Calculated properties

thermal ALD cycle Ru(Me-amd)2(CO)2 / purge / HCOOH / purge for Ru on Ru(10-15), doses: 10 Pa for 2 s then 100 Pa for 10 s, with 5 s purges, Me-amd: N,N'-dimethylacetamidinate | a mean-field microkinetic model on optB88-vdW//rev-vdW-DF2 (worse than guessing on published processes) (remark: this model missed its lab check; every site acts as a step edge in the model; the precursor already loosens a ligand as it lands; the model has no sink for the precursor's carbon, so any that stays limits growth; self-limited growth; growth that counts as self-limited may still rise with the dose) | net per-cycle Ru growth at 200 °C: 23 atoms/nm² | net per-cycle Ru growth at 300 °C: 25 atoms/nm² | net per-cycle Ru growth at 400 °C: 19 atoms/nm²